iridium in Fm-3m, freestanding 0.39-nm-thick (100)-oriented thin film, 2 atomic layers | r²SCAN (remark: the relaxation wasn't fully converged; magnetic here, unlike the bulk, perhaps spuriously; functionals differ widely on its moments) | Fermi-level DOS per atom: 1.30 states/(eV atom)